When rhombohedral In2ScKBr6 [R3] (R3-ordered, unlike-pair fraction 60%) is calculated with DFT (PBEsol) (remark: doubtful: a label or description may not fit the structure that was computed), the total energy with respect to the R3 configuration with 100% unlike-atom pairs is -1.724 meV per atom.
When rhombohedral BiLaMg2O6 [R3] (R3-ordered, unlike-pair fraction 62%) is calculated with HSE12s (remark: doubtful: it includes the strain energy of another functional's geometry), the total energy with respect to the R3 configuration with 100% unlike-atom pairs is 81.20 meV per atom.
We ran DFT (PBEsol) on rhombohedral VTi2ScO6 [R3] (R3-ordered, unlike-pair fraction 88%) (remark: doubtful) and found that its total energy with respect to the R3 configuration with 100% unlike-atom pairs is 3.955 meV per atom.
When rhombohedral InScNa2Cl6 [R3] (R3-ordered, unlike-pair fraction 38%) is calculated with DFT (PBEsol), the total energy with respect to the R3 configuration with 100% unlike-atom pairs is 4.149 meV per atom.